DFT results

cubic platinum dialuminide (PtAl2) (Fm-3m), yttrium substituting for platinum by PBEsol on r2SCAN geometries (remark: not checked against measurements) → defect formation energy of dissolved Y, chemical potentials fixed by bulk Y and bulk Pt 3.15 eV
single interstitial Hf atom in a-Zr41Si11N48, inserted into the largest voids, then relaxed, average over sites by PBEsol on r2SCAN geometries (remark: not checked against measurements; a learned potential made the glass; an estimate, as the glass settled further at some sites) → incorporation energy with respect to bulk Hf -1.15 eV
hexagonal tantalum disilicide (TaSi2) (P6_222), calcium substituting for tantalum by PBEsol on r2SCAN geometries (remark: not checked against measurements) → defect formation energy of dissolved Ca, chemical potentials fixed by bulk Ca and bulk Ta 2.64 eV
an extra Ga atom in hydrogenated amorphous silicon carbonitride (SiCN:H) with 21% H, charge 0, mean over cells' lowest sites by HSE06 on r2SCAN geometries (remark: not checked against measurements; the glass is a bond-switching model; the guest binds to a flaw of the glass in some cells; the glass settled further in some cells) → dissolution energy with respect to a free Ga atom -1.63 eV
single interstitial B atom in a-TaB2, inserted into the largest voids, then relaxed, average over sites by PBEsol on r2SCAN geometries (remark: not checked against measurements; a learned potential made the glass) → incorporation energy with respect to bulk B 0.20 eV
interstitial Ir in Si-rich a-SiN:H (13 at.% H), -1 charge state, Fermi level at the middle of the gap, averaged over supercells using the most stable site in each by r²SCAN (remark: not checked against measurements; the glass is a bond-switching model) → incorporation energy with respect to bulk Ir 0.00 eV, dissolution energy with respect to a free Ir atom -7.10 eV
an extra Sc atom in amorphous Si2N2O, charge +2, Fermi level at mid-gap, mean over cells' lowest sites by HSE06 on r2SCAN geometries (remark: not checked against measurements; a learned potential made the glass; charge or spin leaves the guest in some cells; the guest binds to a flaw of the glass in some cells; the glass settled further in some cells) → dissolution energy with respect to a free Sc atom -3.76 eV
NiSi2 (Fm-3m), interstitial Zn by optB86b-vdW on r2SCAN geometries (remark: not checked against measurements; it pushes an atom of Si off its site) → heat of solution of Zn from bulk zinc 3.33 eV
Na2Si2O5 (amorphous), one He atom, lowest-energy site in one cell, centered 2.51 Å from the nearest atom of the pristine glass, shortest contact He–Na 2.54 Å by r2SCAN+rVV10 (remark: not checked against measurements; a learned potential made the glass) → energy of solution from the gas phase (negative if energetically favourable) -0.02 eV, ΔZPE of dissolution 0.03 eV
tetragonal N3Nb4 (I4/mmm), lanthanum substituting for niobium, lowest-energy inequivalent site, rich limits bounded by the elemental phases or spontaneous vacancy formation, competing compounds not considered by PBEsol on r2SCAN geometries (remark: not checked against measurements) → solution energy of La under Nb-rich conditions, relative to bulk La 1.86 eV, solution energy of La under N-rich conditions, relative to bulk La -0.18 eV
an extra Ag atom in amorphous Si3N4, charge +1, Fermi level at mid-gap, mean over cells' lowest sites by DD-PBE0 on r2SCAN geometries (remark: not checked against measurements; a learned potential made the glass; the guest binds to a flaw of the glass in some cells) → dissolution energy with respect to a free Ag atom -1.02 eV
tetragonal AlN2Ti (I4_1/amd), indium substituting for titanium, ordered alloy by PBEsol on r2SCAN geometries (remark: not checked against measurements) → defect formation energy of dissolved In, chemical potentials fixed by bulk In and bulk Ti 5.60 eV
cubic RuTi (Pm-3m), gallium substituting for titanium, chemical potentials bounded by the elemental phases or spontaneous vacancy formation, competing compounds not considered by PBEsol on r2SCAN geometries (remark: not checked against measurements) → solution energy of Ga under Ru-rich conditions, relative to bulk Ga -1.36 eV, solution energy of Ga under Ti-rich conditions, relative to bulk Ga 0.15 eV
Pd2Si (P-62m), interstitial Cl, most stable site, Cl next to 9 Pd and 2 Si, host Si displaced off the lattice sites, Cl taken from HCl with release of H2 by RPBE on rescaled r2SCAN geometries (remark: not checked against measurements) → E_sol (no ZPE) 3.31 eV, heat of solution with the ZPE correction calculated in r2SCAN 3.30 eV
NbAl3 (I4/mmm), Sc on Nb's site by r²SCAN (remark: not checked against measurements) → defect formation energy of dissolved Sc, chemical potentials fixed by bulk Sc and bulk Nb 0.73 eV
orthorhombic nickel monosilicide (NiSi) (Pnma), cadmium substituting for silicon by optB86b-vdW on r2SCAN geometries (remark: not checked against measurements) → defect formation energy of dissolved Cd, chemical potentials fixed by bulk Cd and bulk Si 1.45 eV
cubic hafnium(IV) carbide (HfC) (Fm-3m), germanium substituting for hafnium by PBEsol on r2SCAN geometries (remark: not checked against measurements) → defect formation energy of dissolved Ge, chemical potentials fixed by bulk Ge and bulk Hf 6.53 eV
In_i in a-SiCN:H ([H] = 21 at.%), +1 charge state, Fermi level at the middle of the gap, averaged over supercells using the most stable site in each by HSE06 on r2SCAN geometries (remark: not checked against measurements; the glass is a bond-switching model; the guest binds to a flaw of the glass in some cells; the glass settled further in some cells) → dissolution energy with respect to a free In atom -1.10 eV
cubic cobalt disilicide (CoSi2) (Fm-3m), beryllium in an interstitial position by PBEsol on r2SCAN geometries (remark: not checked against measurements) → heat of solution of Be from bulk beryllium 0.54 eV
interstitial Ti in organosilicate glass (SiCOH) with a CH3/Si ratio of 2/3, +1 charge state, Fermi level at the middle of the gap, averaged over supercells using the most stable site in each by PBEsol on r2SCAN geometries (remark: not checked against measurements; the glass is a bond-switching model) → incorporation energy with respect to bulk Ti 1.80 eV, dissolution energy with respect to a free Ti atom -4.02 eV
TaN (P-62m), C trapped at a vacancy of Ta, the lowest of the inequivalent Ta sites, C next to 1 N, host N displaced off the lattice sites, including the vacancy's formation, C taken from CH4 with release of H2, removed Ta referred to the pure element by r²SCAN (remark: not checked against measurements; a site further from the vacancy may bind it more) → E_sol (no ZPE) 7.25 eV, ZPE-corrected solution energy 6.71 eV
single interstitial Ga atom in a-Ta2O5, +3 charge state, Fermi level at the middle of the gap, averaged over supercells using the most stable site in each by PBEsol on r2SCAN geometries (remark: not checked against measurements; a learned potential made the glass) → incorporation energy with respect to bulk Ga -2.16 eV, dissolution energy with respect to a free Ga atom -5.22 eV
single interstitial Be atom in a-W36Si14N50, inserted into the largest voids, then relaxed, average over sites by PBEsol on r2SCAN geometries (remark: not checked against measurements; a learned potential made the glass) → incorporation energy with respect to bulk Be -0.85 eV
hexagonal AlCTi2 (P6_3/mmc), phosphorus in an interstitial position, energetically preferred site, P with 3 Al and 6 Ti neighbors, PH3 as the P source, H2 released by r2SCAN+rVV10 on rescaled r2SCAN geometries (remark: not checked against measurements) → E_sol (no ZPE) -0.68 eV, heat of solution with the ZPE correction calculated in r2SCAN -0.86 eV